Computed values

Formula; Space group; System; Method; Remark; Result; experiment
Ca4La3YIr4Zn4; C2; -; r2SCAN+SOC; doubtful: it includes the strain energy of another functional's geometry; excess enthalpy over a mechanical mixture of Amm2 CaLaIrZn and Amm2 CaYIrZn 1.130 meV per atom; -
magnesium metastannate (MgSnO3); R3c; (11-20)-oriented surface, 5.3 Å thick film; HSE06 hybrid DFT; -; calculated VBM–CBM gap 3.01 eV; MgSnO3 (phase not stated): optical gap 3.38 eV (film, direct allowed, spray-deposited from 1:1 Mg:Sn solution, annealed at 500 C, Tauc plot)
wadsleyite-type zinc silicate; -; Ga substituting for Si (Ga_Si), 1-in-4 replacement; PBEsol+D3(BJ); -; calculated energy separation between the highest filled and lowest empty states 0.000 eV; -
CaY4Pt5; -; (101) film, about 10 Å thick ({510} on the underlying cubic axes), with Pd for the outermost Pt; N12; -; average DOS within approximately ±0.2 eV of the Fermi level 0.591 states/eV per atom; -
InPbClI2; -; Te substituting for I (Te_I) in a sheet, with 25% tellurium; DFT-LDA; doubtful; work function 4.99 eV; -
IrPd3Ge2Si2; Pm; -; PET-OMAD-S (machine-learned potential); -; heat of formation -0.57 eV per atom; -
Sc6In2N; Fm-3m; neutral vacant Sc site (Va_Sc), 36-atom supercell; r2SCAN meta-GGA; -; average DOS within approximately ±0.4 eV of the Fermi level 0.851 states/eV per atom; -
CaCo2BP; I4mm; (100)-oriented surface, 7.2 Å thick film; DFT (PBEsol); -; "average distance from each atom to its closest neighbor 2.160 angstrom; geometric slab thickness excluding atomic radii 5.706 angstrom; shortest interatomic distance 1.897 angstrom"; -
FrK2CrO4; I-42m; -; DFT (PBEsol); -; net magnetic moment μ 0.12 μ_B/atom; -
Cd2Mn3O8; C2/m; -; DFT-LDA; not the ground state; maximum atom-resolved spin moment 2.958 μB; -
BaLaAl2O6; Fm-3m; Sc substituting for La, 1 in 4; r2SCAN+D3(BJ)-ATM; -; energy of substitution 2.16 eV; -
CrGe2F6; P-1; two-dimensional crystal, layer number N = 1; r2SCAN+rVV10; -; calculated VBM–CBM gap 1.67 eV; -
Th4N2Bi2SO; C222; -; DFT (PBEsol); -; cell volume per atom 22.7 Å3/atom; -
NiCu; Pmma; -; rMS-RPBEl; -; average DOS within approximately ±0.4 eV of the Fermi level 1.346 states/eV per atom; -
Lu5ScIrO12; P1; -; r2SCAN meta-GGA; doubtful; m_e* 1.63 m_0; -
SrZnSb2; I4/mmm; (100)-oriented surface, 6.5 Å thick film; DFT (PBEsol); doubtful: the k-mesh, or the interpolation on it, may be too coarse; work function 3.88 eV; -
Al8Ge; I4/mmm; Ga substituting for Al (next to 11 Al and 1 Ge), 1 in 24; rMS-RPBEl; doubtful: it includes the strain energy of another functional's geometry; energy of substitution 0.00 eV; -
KAg2SbSe4; I-42m; (100)-oriented surface, 10.5 Å thick film; HSE06 hybrid DFT; doubtful: the cells may differ in a second way, such as a distortion that only some of them made, so their differences needn't come from the stated change; surface energy γ 0.12 J/m2; -
In3Se2S2; C2/m; (001)-oriented surface, 13.3 Å thick film; DFT (PBEsol); -; work function 4.63 eV; -
Y2GaSi2; Immm; -; DFT (PBEsol); -; heat of formation -0.79 eV per atom; -
LaTaN2O; Fmm2; Si substituting for N (6-fold site), 1 in 16; r2SCAN meta-GGA; -; energy of substitution 6.49 eV; -
Sc2MoMn; P4mm; (110) surface, 6.4 Å film; HISS; doubtful: it includes the strain energy of another functional's geometry; surface energy γ 1.86 J/m2; -
UPTe; I4/mmm; As substituting for P (As_P), 1-in-10 replacement; DFT (PBEsol); -; energy of substitution 0.35 eV; -
Ag2InBSe4; I-4; Ti substituting for In (Ti_In), 1-in-4 replacement; HSE06 hybrid DFT; -; "unit-cell parameter a 5.900 angstrom; lattice constant c 10.71 angstrom; mean dopant-site bond length (CN = 4) 2.487 angstrom; relative change in mean atomic volume -1.077 %"; -